Calculations on a stack of amorphous HfO2 between TiN(001) electrodes (interface 2) with LAK (remark: one small model of the interface; the same calculation in HSE06 failed its lab check) yield a metal–dielectric conduction band offset (CBO) relative to E_F of 0.72 eV.